Simulation summary

Task: estimate the a mean-field microkinetic model on r²SCAN+rVV10//rev-vdW-DF2 (worse than guessing on published processes) result for thermal atomic layer deposition of Rh on the (211) face of rhodium from (η5-cyclopentadienyl)bis(η2-ethene)rhodium and then O$_{2}$ (doses: 10 Pa for 2 s then 100 Pa for 10 s, with 5 s purges) (remark: this model missed its lab check; every site acts as a step edge in the model; the precursor already loosens a ligand as it lands; the model has no sink for the precursor's carbon, so any that stays limits growth; saturation is unsure, as dense layers rebuild the surface; the slab's lower magnetic state isn't used; self-limited growth).
Answer: net Rh gain per ALD cycle at a substrate temperature of 300 °C 3.7 atoms/nm² and net Rh gain per ALD cycle at a substrate temperature of 400 °C 3.7 atoms/nm²